- vitreous Si4O5N2, reaction Si-O + HBr → Si-Br + H-O of one molecule with one Si-O bond, at one 1.64 Å bond selected for low transition-state and product energies, attacked Si coordinated by 3 O and 1 N, leaving O by 2 Si, Si–O–Si angle 94°: rev-vdW-DF2 on r2SCAN+rVV10 geometries (remark: not checked against measurements; a learned potential made the glass) energy of the pre-reaction complex relative to the gas-phase molecule and the bare glass -0.39 eV
- vitreous CaMgSi2O6, reaction Ca-O + NH3 → Ca-NH2 + H-O of one molecule with one Ca-O bond, one representative 2.44 Å Ca–O bond, attacked Ca bonded to 5 O, leaving O bonded to 1 Si, 1 Mg and 2 Ca at 90°, 95° and 123° to the bond: r2SCAN+rVV10 (remark: not checked against measurements; a learned potential made the glass; the search is unsure in glasses with a metal) energy of the pre-reaction complex relative to the gas-phase molecule and the bare glass 0.28 eV
- vitreous Nb2O5, reaction Nb-O + NH3 → Nb-NH2 + H-O of one molecule with one Nb-O bond, site selected as typical, Nb–O distance 2 Å, first shell of 6 O for the attacked Nb and 2 Nb for the leaving O, Nb–O–Nb = 148°: r2SCAN+rVV10 (remark: not checked against measurements; a learned potential made the glass; other bonds change too; the search is unsure in glasses with a metal) energy of the pre-reaction complex relative to the gas-phase molecule and the bare glass -0.98 eV
- B- and P-doped silica glass with B:P:Si = 3:2:14 (simulated as Si28B6P4O75), reaction P-O + HCl → P-Cl + H-O of one molecule with one P-O bond, for one 1.56 Å P–O bond chosen for a low-energy transition state, attacked P bonded to 4 O, leaving O bonded to 1 P and 1 Si with a bond angle of 134°: PBE0-D3(BJ) on r2SCAN+rVV10 geometries (remark: not checked against measurements; the glass is a bond-switching model) energy of the pre-reaction complex relative to the gas-phase molecule and the bare glass 0.18 eV
- vitreous TeO2, reaction Te-O + H2O → Te-OH + H-O of one molecule with one Te-O bond, for one 2.11 Å Te–O bond chosen for its low-energy transition state, attacked Te coordinated by 4 O, leaving O by 2 Te, Te–O–Te angle 125°: r2SCAN on r2SCAN+rVV10 geometries (remark: not checked against measurements; a learned potential made the glass) energy of the pre-reaction complex relative to the gas-phase molecule and the bare glass -0.29 eV
- vitreous MgSiO3, reaction Mg-O + NH3 → Mg-NH2 + H-O of one molecule with one Mg-O bond, at one 1.88 Å Mg–O bond chosen for a low-energy product, with the attacked Mg bonded to 4 O and the leaving O bonded to 1 Si and 2 Mg at 118° and 119° to the bond: PBE0-D3(BJ) on r2SCAN+rVV10 geometries (remark: not checked against measurements; a learned potential made the glass; other bonds change too; the search is unsure in glasses with a metal) energy of the pre-reaction complex relative to the gas-phase molecule and the bare glass -1.20 eV
- vitreous GeO2, reaction Ge-O + CH3OH → Ge-OCH3 + H-O of one molecule with one Ge-O bond, for one 1.75 Å Ge–O bond chosen for its low-energy transition state, attacked Ge coordinated by 4 O, leaving O by 2 Ge, Ge–O–Ge angle 113°: PBE0-D3(BJ) on r2SCAN+rVV10 geometries (remark: not checked against measurements; a learned potential made the glass) energy of the pre-reaction complex relative to the gas-phase molecule and the bare glass -0.61 eV
- hydrogenated amorphous silicon carbide (SiC:H) with 42% H (modelled as Si40C44H60), reaction Si-C + HBr → Si-Br + H-C of one molecule with one Si-C bond, at one 1.89 Å bond picked for a low product, with the attacked Si bonded to 4 C, and the leaving C to 1 H and 3 Si at angles of 84°, 113° and 116° to the bond: r2SCAN on r2SCAN+rVV10 geometries (remark: not checked against measurements; the glass is a bond-switching model) energy of the pre-reaction complex relative to the gas-phase molecule and the bare glass 0.63 eV
- vitreous GeSe, reaction Ge-Ge + NH3 → Ge-NH2 + H-Ge of one molecule with one Ge-Ge bond, chosen typical bond 2.6 Å, attacked Ge 3×Se + 1×Ge, leaving Ge 2×Se + 1×Ge at 94°, 103° to the bond: r2SCAN+rVV10 (remark: not checked against measurements; a learned potential made the glass; other bonds change too) energy of the pre-reaction complex relative to the gas-phase molecule and the bare glass 0.35 eV
- SiN:H (Si-rich, amorphous, H content 13 at.%, model Si52N56H16), reaction Si-Si + HCl → Si-Cl + H-Si of one molecule with one Si-Si bond, at one representative 2.44 Å bond, attacked Si coordinated to 3 N and 1 Si, leaving Si coordinated to 3 N and 1 Si at 90°, 114° and 119° to that bond: r2SCAN+rVV10 (remark: not checked against measurements; the glass is a bond-switching model) energy of the pre-reaction complex relative to the gas-phase molecule and the bare glass 3.83 eV
- amorphous SiOₓ with x = 1.75 (modelled as Si40O70), reaction Si-Si + HCl → Si-Cl + H-Si of one molecule with one Si-Si bond, at one 2.3 Å bond picked for a low product, with the attacked Si bonded to 3 O and 1 Si, and the leaving Si to 3 O and 1 Si at angles of 110°, 110° and 111° to the bond: rev-vdW-DF2 on r2SCAN+rVV10 geometries (remark: not checked against measurements; the glass is a bond-switching model) energy of the pre-reaction complex relative to the gas-phase molecule and the bare glass -0.40 eV
- vitreous Si2N2O, reaction Si-N + H2S → Si-SH + H-N of one molecule with one Si-N bond, for one typical Si–N bond of length 1.75 Å, Si bound to 1 O and 3 N, departing N bound to 3 Si, Si–N–Si angles of 87° and 134° to this bond: PBE0-D3(BJ) on r2SCAN+rVV10 geometries (remark: not checked against measurements; a learned potential made the glass) energy of the pre-reaction complex relative to the gas-phase molecule and the bare glass -0.10 eV
- vitreous TiSi2O6, reaction Si-O + NH3 → Si-NH2 + H-O of one molecule with one Si-O bond, for a representative 1.6 Å bond between the Si under attack (bound to 4 O) and the leaving-group O (bound to 1 Si and 2 Ti, at 100° and 151° to the bond): PBE0-D3(BJ) on r2SCAN+rVV10 geometries (remark: not checked against measurements; a learned potential made the glass; other bonds change too; the search is unsure in glasses with a metal; includes a lasting rearrangement of the glass) energy of the pre-reaction complex relative to the gas-phase molecule and the bare glass -0.35 eV
- vitreous La2Hf2O7, reaction Hf-O + H2 → Hf-H + H-O of one molecule with one Hf-O bond, at one 1.98 Å bond between the attacked Hf (bonded to 6 O) and the leaving O (bonded to 1 Hf and 2 La, at 106° and 128° to the bond), selected for its low transition state: PBE0-D3(BJ) on r2SCAN+rVV10 geometries (remark: not checked against measurements; a learned potential made the glass; the search is unsure in glasses with a metal; the energy may include a settling of the glass) energy of the pre-reaction complex relative to the gas-phase molecule and the bare glass 0.14 eV
- vitreous Al3O3N, reaction Al-O + NH3 → Al-NH2 + H-O of one molecule with one Al-O bond, one representative bond, length 1.98 Å, reacting Al center with 3 O and 2 N neighbors, departing O with 3 Al at 88° and 123° relative to the bond: r2SCAN+rVV10 (remark: not checked against measurements; a learned potential made the glass; other bonds change too; the search is unsure in glasses with a metal) energy of the pre-reaction complex relative to the gas-phase molecule and the bare glass 2.89 eV
- borosilicate glass with four B to 15 Si (modelled as Si30B8O72), reaction Si-O + NH3 → Si-NH2 + H-O of one molecule with one Si-O bond, at one 1.61 Å bond picked as typical, with the attacked Si bonded to 4 O, and the leaving O to 2 Si at an angle of 144° to the bond: rev-vdW-DF2 on r2SCAN+rVV10 geometries (remark: not checked against measurements; the glass is a bond-switching model) energy of the pre-reaction complex relative to the gas-phase molecule and the bare glass -0.38 eV
- vitreous Zr2Al2O7, reaction Zr-O + H2 → Zr-H + H-O of one molecule with one Zr-O bond, one reaction site selected for a low transition state, bond length 2.12 Å, 6 O on the attacked Zr, 2 Al and 1 Zr on the leaving O, angles to that bond at O of 108° and 130°: r2SCAN+rVV10 (remark: not checked against measurements; a learned potential made the glass; the search is unsure in glasses with a metal) energy of the pre-reaction complex relative to the gas-phase molecule and the bare glass 0.36 eV
- phosphosilicate glass with one P to eight Si (modelled as Si32P4O74), reaction P-O + HBr → P-Br + H-O of one molecule with one P-O bond, at one 1.55 Å bond picked as typical, with the attacked P bonded to 4 O, and the leaving O to 1 P and 1 Si at an angle of 152° to the bond: PBE0-D3(BJ) on r2SCAN+rVV10 geometries (remark: not checked against measurements; the glass is a bond-switching model) energy of the pre-reaction complex relative to the gas-phase molecule and the bare glass -0.04 eV
- vitreous InGaZnO4, reaction Ga-O + NH3 → Ga-NH2 + H-O of one molecule with one Ga-O bond, at one 2 Å bond between the attacked Ga (bonded to 5 O) and the leaving O (bonded to 2 Ga and 2 In, at 93°, 100° and 121° to the bond), selected for its low transition state: r2SCAN on r2SCAN+rVV10 geometries (remark: not checked against measurements; a learned potential made the glass; other bonds change too; the search is unsure in glasses with a metal) energy of the pre-reaction complex relative to the gas-phase molecule and the bare glass -0.53 eV
- amorphous SrTiO3, reaction Ti-O + NH3 → Ti-NH2 + H-O of one molecule with one Ti-O bond, at one 1.77 Å bond picked for a low transition state, with the attacked Ti bonded to 5 O, and the leaving O to 1 Ti and 3 Sr at angles of 91°, 100° and 147° to the bond: rev-vdW-DF2 on r2SCAN+rVV10 geometries (remark: not checked against measurements; a learned potential made the glass; other bonds change too; the search is unsure in glasses with a metal) energy of the pre-reaction complex relative to the gas-phase molecule and the bare glass 0.34 eV
- SiO2 glass with six Si atoms per OH group (represented by Si36O75H6), reaction Si-O + HBr → Si-Br + H-O of one molecule with one Si-O bond, site selected as typical, Si–O distance 1.61 Å, first shell of 4 O for the attacked Si and 2 Si for the leaving O, Si–O–Si = 156°: r2SCAN+rVV10 (remark: not checked against measurements; the glass is a bond-switching model) energy of the pre-reaction complex relative to the gas-phase molecule and the bare glass -0.09 eV
- vitreous HfSiO4, reaction Hf-O + H2S → Hf-SH + H-O of one molecule with one Hf-O bond, for a single site chosen for its low-energy transition state, bond length 2 Å, the Hf under attack bound to 6 O and the departing O to 1 Si and 1 Hf at 164° to that bond: r2SCAN on r2SCAN+rVV10 geometries (remark: not checked against measurements; a learned potential made the glass; other bonds change too; the search is unsure in glasses with a metal) energy of the pre-reaction complex relative to the gas-phase molecule and the bare glass -0.66 eV
- amorphous Hf2Si2O5N2, reaction Si-O + NH3 → Si-NH2 + H-O of one molecule with one Si-O bond, at one 1.65 Å bond picked as typical, with the attacked Si bonded to 2 O and 2 N, and the leaving O to 1 Si and 2 Hf at angles of 85° and 133° to the bond: r2SCAN+rVV10 (remark: not checked against measurements; a learned potential made the glass; other bonds change too; the search is unsure in glasses with a metal; includes a lasting rearrangement of the glass) energy of the pre-reaction complex relative to the gas-phase molecule and the bare glass 0.92 eV
- porous organosilica glass (SiCOH) with Me/Si = 2/3 (simulation cell: Si27C18O45H54), reaction Si-CH3 + CH3OH → Si-OCH3 + CH4 of one molecule with one Si-CH3 bond, attack on Si bonded to 3 O and 1 C, cleaving one 1.84 Å bond to C that carries 3 H and 1 Si, at 111°, 111° and 112° to that bond, site chosen for low TS energy: r2SCAN on r2SCAN+rVV10 geometries (remark: not checked against measurements; the glass is a bond-switching model) energy of the pre-reaction complex relative to the gas-phase molecule and the bare glass -0.35 eV
- sp²-bonded amorphous BN, reaction B-N + HCl → B-Cl + H-N of one molecule with one B-N bond, attack on the B of an BN3 unit at one 1.45 Å bond chosen for a low saddle point, leaving N shared by 3 B at 112° and 115° to that bond: rev-vdW-DF2 on r2SCAN+rVV10 geometries (remark: not checked against measurements; the glass is a bond-switching model) energy of the pre-reaction complex relative to the gas-phase molecule and the bare glass -0.47 eV
- amorphous LaAlO3, reaction Al-O + H2 → Al-H + H-O of one molecule with one Al-O bond, at one 1.78 Å bond picked as typical, with the attacked Al bonded to 4 O, and the leaving O to 2 Al and 1 La at angles of 114° and 122° to the bond: r2SCAN+rVV10 (remark: not checked against measurements; a learned potential made the glass; the search is unsure in glasses with a metal) energy of the pre-reaction complex relative to the gas-phase molecule and the bare glass 0.12 eV
- vitreous As2Se3, reaction Se-Se + HF → Se-F + H-Se of one molecule with one Se-Se bond, one 2.37 Å bond taken as representative, with the attacked Se bonded to 1 Se and 1 As and the leaving Se bonded to 1 Se and 1 As at an angle of 90° to the bond: rev-vdW-DF2 on r2SCAN+rVV10 geometries (remark: not checked against measurements; a learned potential made the glass) energy of the pre-reaction complex relative to the gas-phase molecule and the bare glass -0.31 eV
- amorphous SiO2 of ordinary density, built by bond switching, reaction Si-O + HCl → Si-Cl + H-O of one molecule with one Si-O bond, at one 1.62 Å bond picked as typical, with the attacked Si bonded to 4 O, and the leaving O to 2 Si at an angle of 127° to the bond: r2SCAN on r2SCAN+rVV10 geometries (remark: not checked against measurements; the glass is a bond-switching model) energy of the pre-reaction complex relative to the gas-phase molecule and the bare glass -0.07 eV
- vitreous Al2SiO5, reaction Si-O + H2 → Si-H + H-O of one molecule with one Si-O bond, for one 1.57 Å Si–O bond chosen for a low-energy transition state, attacked Si bonded to 4 O, leaving O bonded to 1 Si and 1 Al with a bond angle of 121°: PBE0-D3(BJ) on r2SCAN+rVV10 geometries (remark: not checked against measurements; a learned potential made the glass; the search is unsure in glasses with a metal) energy of the pre-reaction complex relative to the gas-phase molecule and the bare glass 0.07 eV
- vitreous Y2Si2O7, reaction Y-O + NH3 → Y-NH2 + H-O of one molecule with one Y-O bond, one typical reaction site, bond length 2.3 Å, first shell of the attacked Y: 7 O, of the leaving O: 4 Y at 98°, 105° and 125° to the bond: PBE0-D3(BJ) on r2SCAN+rVV10 geometries (remark: not checked against measurements; a learned potential made the glass; other bonds change too; the search is unsure in glasses with a metal) energy of the pre-reaction complex relative to the gas-phase molecule and the bare glass -0.31 eV
- a-SiCN:H with 21 at.% H (modeled as Si46N32C26H28), reaction Si-H + H2 → Si-H + H2 of one molecule with one Si-H bond, scission of one typical 1.49 Å bond, first shell of attacked Si: 1 H + 1 N + 2 C, of departing H: 1 Si: r2SCAN on r2SCAN+rVV10 geometries (remark: not checked against measurements; the glass is a bond-switching model; this glass's gap and easiest reactions may be those of defects) energy of the pre-reaction complex relative to the gas-phase molecule and the bare glass 0.24 eV
- vitreous Ta2O5, reaction Ta-O + CH3OH → Ta-OCH3 + H-O of one molecule with one Ta-O bond, one bond chosen as representative, 2.11 Å long, coordination 6 O at the attacked Ta and 3 Ta at the leaving O, angles to the bond at that O 104° and 127°: PBE0-D3(BJ) on r2SCAN+rVV10 geometries (remark: not checked against measurements; a learned potential made the glass; other bonds change too; the search is unsure in glasses with a metal; includes a lasting rearrangement of the glass) energy of the pre-reaction complex relative to the gas-phase molecule and the bare glass 1.48 eV